Compound  Case  Theory  Remark  ²⁹Si isotropic hf coupling (A$_{xx}$ + A$_{yy}$ + A$_{zz}$)/3 [MHz]  Silicon-29 dipolar hyperfine coupling constant (A∥ − A$_{iso}$)/2 [MHz]
4H-SiC  phosphorus–magnesium complex (PC–MgSi), 4H polytype, charge +1, spin 1, on the quasi-cubic site of C and the quasi-cubic site of Si, about Cs symmetry, nucleus: Si with 4 C at 1.85 to 1.88 Å, 1.85 Å from the atom with the most spin, mean of 2 alike, the higher in isotropic coupling's size of 2 such  r²SCAN on HSE06 geometries  the isotropic part lacks core polarization  14.4  -0.47